Computed values

When TlLaS₂ [R3̄m] is calculated with r²SCAN, of the electrons alone, at long wavelengths, the birefringence is 0.021 and the refractive index is 2.524. When SrAgPb [P6₃/mmc] (wavelength: 633, thickness: 10) is calculated with r²SCAN+rVV10, the least plasma energy over polarisations is 3.37 eV, the reflectance at 633 nm is 53 %, the plasmonic quality −ε1/ε2 at 633 nm is 0.02, the lightness L* is 78, the redness a* is -3 and the yellowness b* is 6. When ZrSnN₂ [R3m] is calculated with DFT-r2SCAN, the density is 5.97 g/cm³, the energy above competing phases is 299 meV/atom and the cohesive energy is 5.39 eV/atom. We ran DFT-r2SCAN on Ce2N2S [P-3m1] and found that its computed least direct gap is 1.28 eV. When Na₂AlO₂ [R3̄m] is calculated with r²SCAN+rVV10, the volume is 12.4 Å³ per atom. We ran DFT-r2SCAN on Sc₂Au [Pnma] and found that its density is 7.47 g/cm³, its energy above competing phases is -91 meV/atom, its cohesive energy is 4.54 eV/atom and its states at Fermi level is 0.57 per eV per atom. We ran r²SCAN+rVV10 on Li3CuSn [R3m] and found that its volume is 15.7 Å³ per atom. We ran DFT-r2SCAN on ScIn(BO₃)₂ [R3̄] and found that its density-of-states mass of the electrons is 0.73 mₑ, its electron mass in the lightest direction is 0.68 mₑ, its electron mass in the heaviest direction is 0.97 mₑ, its electrons' distance to the next band at their edge is 0.71 eV, its density-of-states mass of the holes is 4.33 mₑ and its hole mass in the lightest direction is 1.43 mₑ. We ran r²SCAN+rVV10 on CaV₂O₆ [C2/m] and found that its change of the mean refractive index with pressure is 13.10 10⁻³ per GPa, its largest stress-optic coefficient is 19.61 per TPa, its largest acousto-optic figure of merit for longitudinal sound is 26.51 10⁻¹⁵ s³/kg and its largest Brillouin figure n⁷p²/ρv is 1701 10⁻⁹ m² s/kg. When SrNb₂S₄ [Imm2] is calculated with DFT-r2SCAN, the density is 4.52 g/cm³. We ran DFT-r2SCAN on B2 CsH (temperature: 300, carriers: holes, doping: 19) and found that its mobility of holes at 300 K by AMSET along the second-best axis is 117 cm²/(V s), its share of polar phonons in the pure crystal's scattering of holes at 300 K is 95 %, its rate at which polar phonons scatter holes in the pure crystal at 300 K is 24.6 per ps, its mobility with 10¹⁹ holes per cm³ at 300 K by AMSET is 85 cm²/(V s), its conductivity with 10¹⁹ holes per cm³ at 300 K by AMSET is 136 S/cm and its peak figure of merit with holes at 300 K for an assumed lattice is 0.13. We ran DFT (LDA) on hexagonal LaCl₃ [P6₃/m] and found that its depth of absorption at 30.4 nm by TDDFT is 74.2 nm, its depth of absorption at 58.4 nm by TDDFT is 9.1 nm, its reflectance at 30.4 nm by TDDFT is 0.67 %, its reflectance at 58.4 nm by TDDFT is 6.9 % and its depth of absorption at 30.4 nm over that at 58.4 nm is 8.2. We ran DFT-r2SCAN on enargite-type Cu₃PS₄ and found that its density is 4.24 g/cm³, its energy above competing phases is -64 meV/atom and its cohesive energy is 3.73 eV/atom. We ran DFT-r2SCAN on half-Heusler ScRhTe (temperature: 300, carriers: electrons, doping: 19) and found that its longitudinal modulus, as AMSET was given it is 190 GPa. When NaCu4Sb2 [R-3m] is calculated with DFT-r2SCAN, the density is 6.55 g/cm³, the energy above competing phases is 10 meV/atom, the cohesive energy is 3.23 eV/atom and the states at Fermi level is 0.24 per eV per atom. When Pb₃As₂ [R3̄m] is calculated with r²SCAN+rVV10, the energy of formation is -0.10 eV per atom. We ran DFT-r2SCAN on Al₄CO₄ [Cm] and found that its density-of-states mass of the electrons is 0.39 mₑ, its electron mass in the lightest direction is 0.37 mₑ, its electron mass in the heaviest direction is 0.43 mₑ, its electrons' distance to the next band at their edge is 2.72 eV, its density-of-states mass of the holes is 9.95 mₑ and its hole mass in the lightest direction is 3.46 mₑ. We ran PBEsol with the coupling to phonons on CaZn2Al2 [I4/mmm] and found that its Sommerfeld coefficient γ is 5.39 mJ/(mol K²). When KMo₃S₃ [P6₃/m] is calculated with r²SCAN+rVV10, the net moment is 0.00 μB per atom. We ran an optimally tuned hybrid (PBE-based) on rhombohedral BiI3 [R-3] and found that its tuned share of exact exchange at short range is 35.7 % and its spread of the Wannier function that it's tuned on is 2.29 Å². We ran the learned potential PET-MAD, at its own relaxed structure and not DFT's on Na₂BaPdBi₄ [P4/nmm] and found that its volume in a learned potential, at its own relaxed structure is 30.11 Å³ per atom, its formation energy in a learned potential, at its own relaxed structures is -0.541 eV per atom and its energy above rivals in a learned potential, at its own relaxed structures is 47 meV per atom. When Ni₄Si₃P₉ [R3] is calculated with r²SCAN, from the Fermi surface, the mean plasma frequency is 2.19 eV. When UV2O8 [Cmm2] is calculated with DFT-r2SCAN, the net moment is 0.00 μB per atom. When HoCoSi₂ [Cmcm] is calculated with DFT-r2SCAN (remark: 4f levels left out), the computed band gap is 0.00 eV.